First-principles data

A Ga atom (bonded to 5 O; 3.10 Å from the defect) at interstitial H (charge -1; as H on metal; nearest metals Ga at 1.5 Å, Ga at 2.4 Å, Ga at 3.1 Å, Ga at 3.2 Å and Ga at 3.3 Å) in amorphous Ga2O3 (a-Ga2O3) was studied in r²SCAN (remark: such values missed their lab check; a learned potential made the glass; usually not the lowest form at this charge), where its quadrupole coupling C_Q of ⁷¹Ga equals 11.5 MHz and its field-gradient asymmetry η equals 0.61.
A Ga atom (bonded to 4 O; 3.68 Å from the defect) at an O vacancy (charge 0; the missing O was bonded to 3 Ga; nearest metals Ga at 1.5 Å, Ga at 1.5 Å, Ga at 3.4 Å, Ga at 3.7 Å and Ga at 3.7 Å) in amorphous InGaO_x (In/Ga = 1/5) was studied in HSE06 on r2SCAN geometries (remark: such values missed their lab check; a learned potential made the glass; includes a lasting rearrangement of the glass), where its quadrupole coupling C_Q of ⁷¹Ga equals 31.8 MHz.